At the DFT-r2SCAN level, beta-NiAl shows a vibrational free energy F_vib at T = 50 K of 44 meV per atom, a vibrational free energy F_vib at T = 100 K of 42 meV per atom, a vibrational free energy F_vib at T = 200 K of 30 meV per atom, a vibrational free energy F_vib at T = 298 K of 9 meV per atom, a vibrational free energy F_vib at T = 600 K of -98 meV per atom and a vibrational free energy F_vib at T = 1000 K of -298 meV per atom.